Calculated properties

DFT-r2SCAN gives Li3Pd2Pt (space group R-3c) an energy of formation of -0.5 eV per atom.

In the lab, OsSe2 (cubic, Pa-3) shows a formation enthalpy of -120.1 kJ/mol (298 K). r2SCAN+rVV10 gives osmium diselenide (OsSe$_{2}$) (space group Pnnm, orthorhombic) an energy of formation of -0.3 eV per atom.